DFT results

According to hybrid DFT (HSE06), La2Al2Pb3Ge in P3m1 (+1.6% uniaxial strain along [11-20]) has a theoretical energy band gap of 0.0 eV. According to evGW@r2SCAN, orthorhombic ZnSiO3 in Amm2 (at the lattice parameters of ZnGeO3) has a theoretical energy band gap of 6.3 eV. At the DFT (PBEsol) level, monoclinic Cd2SnSe3S in Cm (under uniaxial strain of +2.4% in the [001] direction) shows a theoretical energy band gap of 1.0 eV. At the DFT (PBEsol) level, monoclinic Pt3Fe2Co in Pm (at the lattice parameters of Mn3Fe2Co) shows a theoretical energy band gap of 0.0 eV. At the hybrid DFT (HSE06) level, orthorhombic Cr2NiSn3 in Cmmm shows a theoretical energy band gap of 0.0 eV. According to r2SCAN+rVV10, orthorhombic C12H4N4S3 in Pna2_1 (under 4.5 GPa pressure) has a theoretical energy band gap of 1.1 eV. At the hybrid DFT (HSE06) level, tetragonal ZnMn4Se2Te3 in I-4m2 shows a theoretical energy band gap of 1.6 eV. At the hybrid DFT (HSE06) level, orthorhombic Ba3ZrTi2O9 in Pmm2 shows a theoretical energy band gap of 3.6 eV. At the hybrid DFT (HSE06) level, monoclinic MgVF6 in C2/m shows a theoretical energy band gap of 3.0 eV. According to hybrid DFT (HSE06), rhombohedral CsRb4CuSb2 in R-3m (sheared by +2.25% between the [0001] and [1-100] axes) has a theoretical energy band gap of 1.3 eV. At the r2SCAN+SOC level, rhombohedral CuSnBi in R-3m (under 6 GPa pressure) shows a theoretical energy band gap of 0.0 eV. At the hybrid DFT (HSE06) level, Zr6AlCrO2 in Amm2 (at 8 GPa) shows a theoretical energy band gap of 0.0 eV.